DFT results

1. In-Ga-Zn oxide (amorphous, 1:3:2 metal atomic ratio), Ga atom (neighbours O at 1.83, 1.84 and 1.89 Å; nearest metal Ga at 2.92 Å; 1.68 Å from the defect) with the most spin in its sphere at an O vacancy (charge +1; the missing O was bonded to 2 Ga and 1 Zn; nearest metals Ga at 1.7 Å, Ga at 1.7 Å, Zn at 2.6 Å, Ga at 3.3 Å and Zn at 3.5 Å): DFT-r2SCAN (remark: not checked against measurements; a learned potential made the glass; this method's Ga and In couplings were 30 to 70% too small in two measured radicals; the isotropic part lacks core polarization; this form is never the stable one in HSE06) ⁶⁹Ga Fermi-contact hyperfine constant 2008 MHz, ⁶⁹Ga hyperfine tensor eigenvalue closest to zero 1932 MHz, intermediate-magnitude principal component of the gallium-69 hyperfine interaction 1935 MHz, ⁶⁹Ga hyperfine principal value (largest in magnitude) 2158 MHz
2. amorphous InGaZnO4 of low density (5.24 g/cm³), Ga atom (neighbours O at 1.84, 1.87, 1.88 and 1.94 Å; nearest metal Zn at 3.05 Å; 3.89 Å from the defect) at an O vacancy (charge +1; the missing O was bonded to 2 Ga and 1 Zn; nearest metals Ga at 1.8 Å, Ga at 1.8 Å, Zn at 2.1 Å, Zn at 2.9 Å and Zn at 3.6 Å): DFT-r2SCAN (remark: not checked against measurements; a learned potential made the glass; the structure isn't a minimum in HSE06; this method's Ga and In couplings were 30 to 70% too small in two measured radicals; the isotropic part lacks core polarization; this form is never the stable one in HSE06) ⁶⁹Ga Fermi-contact hyperfine constant 90.6 MHz, ⁶⁹Ga hyperfine tensor eigenvalue closest to zero 87.3 MHz, intermediate-magnitude principal component of the gallium-69 hyperfine interaction 87.6 MHz, ⁶⁹Ga hyperfine principal value (largest in magnitude) 97.0 MHz
3. amorphous oxide of Ga and Zn in the atomic ratio 5:1, Ga atom (neighbours O at 1.82, 1.85 and 1.86 Å; H at 1.67 Å; nearest metal Ga at 3.07 Å; 1.67 Å from the defect) at an O vacancy holding one H (charge 0; as H on metal; the missing O was bonded to 3 Ga; nearest metals Ga at 1.8 Å, Ga at 1.9 Å, Ga at 2.8 Å, Ga at 2.9 Å and Zn at 3.4 Å): DFT-r2SCAN (remark: not checked against measurements; a learned potential made the glass; the structure isn't a minimum in HSE06; this method's Ga and In couplings were 30 to 70% too small in two measured radicals; the isotropic part lacks core polarization; this form is never the stable one in HSE06) ⁶⁹Ga Fermi-contact hyperfine constant 365 MHz, ⁶⁹Ga hyperfine tensor eigenvalue closest to zero 341 MHz, intermediate-magnitude principal component of the gallium-69 hyperfine interaction 343 MHz, ⁶⁹Ga hyperfine principal value (largest in magnitude) 412 MHz
4. amorphous Ga2O3, Ga atom (neighbours O at 1.83, 1.91, 1.97, 1.98 and 1.98 Å; nearest metal Ga at 2.72 Å; 4.62 Å from the defect) at an O vacancy (charge +1; the missing O was bonded to 3 Ga; nearest metals Ga at 1.7 Å, Ga at 2.1 Å, Ga at 2.4 Å, Ga at 2.6 Å and Ga at 3.3 Å): HSE06 on r2SCAN geometries (remark: not checked against measurements; a learned potential made the glass; this method's Ga and In couplings were 30 to 70% too small in two measured radicals; the isotropic part lacks core polarization; this form is never the stable one in HSE06) ⁶⁹Ga Fermi-contact hyperfine constant 37.5 MHz, ⁶⁹Ga hyperfine tensor eigenvalue closest to zero 35.4 MHz, intermediate-magnitude principal component of the gallium-69 hyperfine interaction 35.8 MHz, ⁶⁹Ga hyperfine principal value (largest in magnitude) 41.3 MHz